Compound; Symmetry; System; Functional; Remark; Result
hexagonal Gd2O2S; P-3m1; (11-20) surface, 3.8 Å film; CHGNet 0.3.0 (machine-learned potential); -; surface formation energy 0.8 J m⁻²
Mg6CuZn(100) surface; I4/mmm, tetragonal; 11.0 Å thick film; HSE06 hybrid DFT; -; theoretical band gap Eg 0.0 eV
Mg5Zr3Ta; Imm2, orthorhombic; -; PET-OMAD-S (machine-learned potential); -; formation energy 0.1 eV/atom
YCo2Si2; I4/mmm, tetragonal; Fe-on-Co substitution, 25% Fe-doped; DFT-LDA; -; density of states within about 0.4 eV of the Fermi energy 0.595 states/eV per atom
cobalt distannide (CoSn2); I4/mcm, tetragonal; Pb-on-Sn substitution, 1 of 16 replaced; r²SCAN+rVV10; -; density of states within about 0.4 eV of the Fermi energy 0.490 states/eV per atom
Mg9Si5; P63/m, hexagonal; Pb-on-Si substitution (site 3 of 3), 1 of 10 replaced; rMS-RPBEl; -; density of states within about 0.4 eV of the Fermi energy 0.120 states/eV per atom
Si5Ge4Sn; Cm, monoclinic; neutral Sn-on-Ge antisite defect (next to 2 Ge, 1 Si and 1 Sn), 30-site supercell, all Δμ = 0 relative to the elemental phases; r²SCAN+rVV10; -; defect formation energy 0.4 eV
LiNbO3-type lithium tantalate; -; Re-on-Li substitution, 1 of 8 replaced; optB88-vdW; doubtful: it includes the strain energy of another functional's geometry; ΔE_sub 5.5 eV